hexagonal Ti6CuTe2 in P-62m, (10-10) surface plane, slab thickness = 18.3 Å by DFT (LDA) → density of states within about 0.2 eV of the Fermi level 1.222 states/eV per atom
monoclinic GdS2 in P21/c, (001) surface plane, slab thickness = 3.9 Å by DFT-r2SCAN → electron affinity 3.75 eV
trigonal RuAgCu2 in P3m1 by DFT-PBEsol → theoretical band gap 0.00 eV
Ac2Cu2O5 in C2/m by DFT-PBEsol (remark: without LO-TO splitting) → highest zone-center phonon frequency 626 cm-1
monoclinic Ga2Te5 in C2/m by r2SCAN+D4 → mean electron effective mass 0.43 m_e
tetragonal Ti3Ru2Cu in P4/mmm, (101) surface plane, slab thickness = 8.7 Å by DFT-PBEsol → density of states within about 0.2 eV of the Fermi level 0.975 states/eV per atom
PtAg5 in P-62m by PET-OMAD-S (machine-learned potential) → formation energy 0.02 eV/atom
trigonal Pd2BiTe3 in P-3m1, I_Te center, 1 out of 18 by DFT-HSE06 → density of states within about 0.4 eV of the Fermi level 0.400 states/eV per atom
tetragonal Au2Cu2SnSb in I4mm, (100) surface plane, slab thickness = 4.2 Å by DFT-HSE06 (remark: doubtful) → work function 4.11 eV
tetragonal BaNiGe in P4/nmm, (101) surface plane, slab thickness = 11.3 Å by DFT (LDA) → density of states within about 0.2 eV of the Fermi level 0.762 states/eV per atom
BaIrP in Cmce, (010) surface, 7.7 Å film by DFT-r2SCAN → work function 3.89 eV
cubic BNbO4 in F-43m by HISS+SOC → theoretical smallest direct gap 7.296 eV